1. WMoSe2S2 [#187]: r2SCAN+rVV10 average electron effective mass 0.64 m₀
2. monoclinic Y2WO6: r²SCAN average electron effective mass 5.70 m₀
3. calcium mercury chloride Ca3HgCl8 [#166]: r2SCAN+rVV10 average electron effective mass 0.56 m₀
4. potassium sodium bromide KNaBr2 [#166]: r2SCAN+rVV10 average electron effective mass 0.36 m₀
5. gallium selenide GaSe2 [#2]: r2SCAN+rVV10 average electron effective mass 0.53 m₀
6. calcium ytterbium bromide CaYbBr4 [#12]: r2SCAN+rVV10 average electron effective mass 0.75 m₀
7. Tl3IF2 [#11]: r2SCAN+rVV10 average electron effective mass 0.48 m₀
8. rubidium chromium iodide RbCrI3 [#15]: r2SCAN+U+rVV10 average electron effective mass 3.90 m₀
9. FrNa2BS3 [#59]: r2SCAN+rVV10 average electron effective mass 1.70 m₀
10. Ca4PCl5 [#12]: r2SCAN+rVV10 average electron effective mass 0.57 m₀
11. Na5Nd4Si4O16F [I-4]: r²SCAN average electron effective mass 0.53 m₀
12. C17H11N3 [P-1]: r2SCAN+rVV10 average electron effective mass 5.30 m₀